Simulation summary

crystal	symmetry	theory	remark	calculated band gap [eV]
C6H12O4·H2O	C2	r²SCAN+rVV10	-	6.2
RbPbTmCl₆	P312, No. 149	DFT-HSE06	4f levels left out	5.5
La₁₈Ni₁₂O₄₁	Cm, No. 8	DFT-HSE06	-	1.5
BaAcAsTe	R3m, No. 160	DFT-HSE06	-	1.4
Ni₅SnS₂	I4/mmm, No. 139	DFT-HSE06	-	0.0
Sr2Ir3O8	C2/m	DFT-HSE06	-	1.4
BeB₂H₆	Ibam, No. 72	DFT-HSE06	-	6.5
CsZnAuS₂	Cmme, No. 67	r²SCAN+rVV10	-	2.2